| crystal | symmetry | functional | result |
|---|---|---|---|
| orthorhombic Th2B2C3 | Pnnm | r2SCAN | dip position in the reflection spectrum 660 nm; dip reflectivity R_dip 38 % |
| NiRu5Al6 | Immm | r2SCAN | R at λ = 450 nm 41 %; R at λ = 550 nm 39 %; R at λ = 633 nm 40 %; R at λ = 650 nm 41 % |
| RhPtCu | P3m1 | r2SCAN | CIELAB lightness L* 87; a* coordinate in CIELAB color space 1; b* (CIELAB color) 3; CIELAB chroma C* 3 |
| orthorhombic Mg2Ca10Ba | Fmmm | r2SCAN | mean atomic volume 42.6 Å3/atom |
| Y3CuSnS7 | P63 | r2SCAN | ab-plane hole mass 1.1 m0; hole mass parallel to the c-axis 2.9 m0 |
| monoclinic CsBSe2 | C2/c | r2SCAN+rVV10 | electron mass 8° off the ab-plane normal 0.46 m0; electron effective mass in a direction tilted 8 degrees from the a axis 0.57 m0; electron effective mass along [010] 3.2 m0 |
| YZr2NiCu2Al3 | Amm2 | r2SCAN | resistivity × MFP, worst axis 21.7 ×10⁻¹⁶ Ω m² |
| orthorhombic WYB4 | Pbam | r2SCAN shifted to the HSE06 gap | calculated onset–gap separation (E_onset − E_gap) 0.17 eV; direct-transition absorption onset at α = 10 × 10⁴ cm⁻¹ 0.96 eV; direct absorption coefficient at 589 nm 53 per μm; limiting efficiency of a 0.5-micrometre-thick solar cell based on the direct absorption spectrum 10.0 % |